Calculated properties

When LaCo2Zn5 (space group Immm) is calculated with DFT-r2SCAN, the asymptotic Curie temperature is 41 K and the minimum spin-wave velocity is 49 km s⁻¹.
We ran DFT-r2SCAN on YCrS3 (space group Pnma) and found that its asymptotic Curie temperature is -100 K and its maximum spin-wave velocity is 14 km s⁻¹.
We ran DFT-r2SCAN on the V-Mo-Fe compound V6Mo5Fe (space group Immm, #71) and found that its asymptotic Curie temperature is -465 K.
When Mn5Si (manganese silicide) (space group Amm2, #38) is calculated with DFT-r2SCAN, the asymptotic Curie temperature is -2250 K.
We ran DFT-r2SCAN on the Sc-Zr-Fe compound ScZr2Fe3 (space group P4/mmm, #123) (remark: With all its spins parallel, the crystal lies 4.1 meV per spin above this order in r2SCAN, which is far more than in the model. So its spins don't follow the model, and none of these values can be relied on) and found that its asymptotic Curie temperature is 988 K.
When the Sc-Ru-Ga compound Sc4RuGa (space group P4/mmm, #123) is calculated with DFT-r2SCAN, the asymptotic Curie temperature is 164 K and the maximum spin-wave velocity is 56 km s⁻¹.
When VRh (space group Cmmm) is calculated with DFT-r2SCAN (remark: The state that began with all its spins parallel has lost its moments, and lies 3.9 meV per spin above this order in r2SCAN, which is far less than parallel spins do in the model. So its spins don't follow the model, and none of these values can be relied on), the asymptotic Curie temperature is -388 K.
When VH2 (vanadium hydride) (space group I4/mmm, #139) is calculated with DFT-r2SCAN (remark: The state that began with all its spins parallel has lost its moments, and lies 139 meV per spin above this order in r2SCAN, which is far more than parallel spins do in the model. So its spins don't follow the model, and none of these values can be relied on), the asymptotic Curie temperature is 564 K, the maximum spin-wave velocity is 59 km s⁻¹ and the minimum spin-wave velocity is 44 km s⁻¹.
When the Sc-Mn-Al compound Sc6MnAl2 (space group P-62m, #189) is calculated with DFT-r2SCAN, the asymptotic Curie temperature is 522 K.
We ran DFT-r2SCAN on MnN (manganese nitride) (space group Pmmn, #59) and found that its asymptotic Curie temperature is -404 K.
When FeRh2Se4 (space group C2/m) is calculated with DFT-r2SCAN, the asymptotic Curie temperature is -150 K.
We ran r²SCAN+U on SrEuI4 (strontium europium iodide) (space group P2/m, #10) and found that its asymptotic Curie temperature is 0.93 K.
When the Ti-Zn-In compound Ti6ZnIn5 (space group Cmmm, #65) is calculated with DFT-r2SCAN, the asymptotic Curie temperature is 86 K, the stiffness constant D in the magnon dispersion E = Dq² is 1440 meV Å² and the exchange stiffness A is 3.7 pJ/m.
We ran DFT-r2SCAN on NaAg2TcBr8 (sodium silver technetium bromide) (space group P2/m, #10) and found that its asymptotic Curie temperature is -31 K.
We ran DFT-r2SCAN on the Hf-Ta-Mn compound HfTaMn (space group Imma, #74) and found that its asymptotic Curie temperature is 281 K.
When the Mg-Ti-In compound Mg3Ti3In2 (space group Amm2, #38) is calculated with DFT-r2SCAN, the asymptotic Curie temperature is 522 K.